Computed values

Compound	Symmetry	Functional	Result
Ag2FO3P	C2/c, monoclinic	r2SCAN	hole effective mass at 2° from the a axis 3.9 m0; hole effective mass along the b axis 11 m0; effective hole mass along a direction tilted 2° from the normal to the a–b plane 35 m0
AgO8S2Sc	C2/m, monoclinic	r2SCAN	effective hole mass along a direction tilted 20° from the normal to the a–b plane 3.2 m0; hole effective mass at 20° from the a axis 8.1 m0; hole effective mass along the b axis 10 m0
F6GaHgTl	P312, trigonal	r2SCAN	ab-plane hole mass 1.8 m0; effective hole mass along the crystallographic c axis 1.3 m0
N4Pr2Pu	Pbam, orthorhombic	r2SCAN	effective hole mass along the crystallographic c axis 3.6 m0
FSe	P1, triclinic	r²SCAN+rVV10	hole effective mass at 3° from the a axis 0.44 m0; effective mass of holes at 12° to the ac-plane normal 2.7 m0; effective hole mass along a direction tilted 4° from the normal to the a–b plane 32 m0
ZnIn2Te3Se	P1	r²SCAN+rVV10	hole mass 17° off [1−10] 0.26 m0; mh* (17° from c) 0.58 m0; hole mass 27° off [110] 1.8 m0
Cl5InMnSn	C2/c, monoclinic	r²SCAN+U+rVV10	mh* (15° from c) 1.3 m0; hole effective mass along the b axis 4.3 m0; hole mass 15° off the bc-plane normal 6.6 m0
RbTlCoO3	P-1	r²SCAN+U	hole effective mass at 2° from the a axis 4.7 m0; hole mass 6° off [01−1] 17 m0